| Formula | Symmetry | Case | Theory | Remark | Result |
|---|---|---|---|---|---|
| Pb2SeTe | - | 2D form | DFT (PBEsol) | doubtful | effective mass of electrons 0.18 m₀ |
| Sc5Ga3N7P | #156 | - | LAK | - | effective mass of electrons 0.27 m₀ |
| AgHfF6 | #123 | P4/mmm-ordered, unlike-pair fraction 33% | DFT (PBEsol) | - | ρ 4.226 g/cm^3; mean nearest-neighbor separation 1.995 Å |
| Al7PSb6 | I-4m2 | - | MS0 | - | effective mass of electrons 0.30 m₀ |